DFT results

Task: estimate the r²SCAN+rVV10 result for RuCp2 adsorbed on bare monoclinic HfO2(-111) (coverage 0.76 per nm², intact).
Answer: shortest C_ads–Hf_surf bond distance 3.06 Å, largest change in Ru–C bond distance upon adsorption -0.011 Å and largest change in C-C bond length on adsorption 0.010 Å